formula, space group, system, functional, remark, "change in fault energy per 1% of sites, estimated for a dilute random solid solution [mJ/m²]"
Ag, "Fm-3m, #225", Cu substituting for Ag at an intrinsic stacking fault (ISF) on (111), r²SCAN (VASP), this method missed its lab check; no larger than its uncertainty, 0.2